First-principles data

HSE gives AgAuZnCl4 [I-4] a calculated bandgap of 2.84 eV.
LAK gives Ga6P4AsSb [P3m1] (remark: doubtful: the gap is so narrow that the bands may be crossed or inverted) a calculated smallest valence-to-conduction band gap at the same k-point of 0.089 eV.
HISS gives TiHf₂Li [P4/mmm] a lowest zone-center optical phonon frequency (negative if imaginary) of 87.83 cm-1.
r²SCAN predicts that Al₂GaP₃ [P3m1] has a calculated smallest valence-to-conduction band gap at the same k-point of 2.537 eV.
HSE predicts that Ir₅ZrP [P4/mmm] has a calculated bandgap of 0.00 eV.
PET-OMAD-S (machine-learned potential) predicts that AlB₂N₃ [Imm2] has a Debye temperature from elastic constants of 1310 K.
HISS gives ZrTi₂Sr₃O₉ [P-3m1] a calculated smallest valence-to-conduction band gap at the same k-point of 4.765 eV.
rMS-RPBEl gives InZn2 [I4/mmm] (remark: doubtful: it includes the strain energy of another functional's geometry) a ΔEf of 0.11 eV/atom.